Simulation summary

1. monoclinic hafnium oxide in P2$_{1}$/c, B at the Hf position (B$_{Hf}$), B shifted off its lattice site (interstitial-like, adjacent vacancy), net defect charge +3, no phonon scattering by carriers, direction-averaged: r2SCAN + T-matrix and Boltzmann transport (remark: this method missed its lab check on dopants that give free carriers; the defect's scattering is probably a little low; the host's anharmonic force constants fit less well than usual) phononic thermal conductivity at 300 K with 1 × 10¹⁷ defects per cubic centimeter 13.0 W m-1 K-1, lattice component of the thermal conductivity at 300 K with 1 × 10¹⁸ defects per cm³ 13.0 W m-1 K-1, lattice thermal conductivity κ$_{l}$ (300 K, 1e19 defects/cm³) 12.3 W m-1 K-1, lattice thermal conductivity (LTC) with 1 × 10^20 defects/cm^3 at T = 300 K 9.05 W m-1 K-1, phonon heat conductivity for 1 × 10²¹ defects per cubic centimeter at 300 K 4.07 W m-1 K-1